Within transition-state theory on rev-vdW-DF2//r2SCAN+rVV10 (no better than guessing on published processes), the initial uptake of TaCl5 with no inhibitor on bare Ru(0001) vs. a-SiO2 (4.1 OH/nm²) (precursor at 10 Pa) (remark: this method missed its lab check on sticking probabilities; first steps on ideal surfaces, not a film's selectivity; one patch of a glass that a learned potential made; the slab has a lower form; this approach missed its lab check on selectivity; uptake on Ru(0001) may be too high) is found to have a decadic logarithm of the uptake rate ratio r(Ru(0001))/r(SiO2) at 250 °C of 0.4, a decadic logarithm of the uptake rate ratio r(Ru(0001))/r(SiO2) at 400 °C of 0.8 and a decadic logarithm of the uptake rate ratio r(Ru(0001))/r(SiO2) at 550 °C of 1.0.